r2SCAN predicts that Ca2PdAuAl2Ge2 [Pm] (remark: doubtful) has an energy of mixing from CaPdAlGe and CaAuAlGe in the R3m structure of -12.14 meV/atom.